Simulation summary

1. bilayer of α-In2Se3-type Ga2Te3 (fourfold side down) on α-In2Se3-type Ga2Te3 (fourfold side up) in AcBbA AbBcA stacking, sites labeled bottom to top, uppercase for anions and lowercase for cations: DFT (LDA) (remark: not checked against measurements; rough, as the gap is nearly or fully closed; a layer's own planes slip at some shifts, so it may keep its form only by symmetry) energy referenced to the AcBbA BcCaB stacking sequence 89.67 meV per unit cell, interlayer distance between facing atomic planes 4.165 Å